{"compound": "trigonal titanium disulfide", "space_group": "P-3m1", "system": "ε_biax = -3% in the (0001) plane", "method": "LDA", "minimum optical phonon frequency ω_min at the Γ point (imaginary modes negative) [cm-1]": 209.1}
{"compound": "Si4GeC3", "space_group": "P-43m", "method": "WC", "minimum optical phonon frequency ω_min at the Γ point (imaginary modes negative) [cm-1]": 198.5}